Task: estimate the r²SCAN+U result for Sr2Pb2CuFeO6 (space group Pnc2).
Answer: calculated smallest valence-to-conduction band separation at the same k-point 2.16 eV

Task: estimate the HSE06 hybrid DFT result for Hg4AsSeI (space group R3m).
Answer: calculated smallest valence-to-conduction band separation at the same k-point 1.80 eV